Q: What does HSE06 give for a Ga DB (N_3 back-bonds) with added S, SiO2 on polar GaN, near-interface (0.7 Å into the GaN from its (0001) gallium-face interface with SiO2 (interface 1)) (remark: one site in one model; one charge is only metastable; a lower structure may be missing; the passivant also bonds to other atoms; includes a wider rearrangement of the stack; its depth differs with its charge; this method missed its lab check)?
A: The thermodynamic charge transition level ε(+3/+2) referenced to the GaN valence band maximum is -0.18 eV.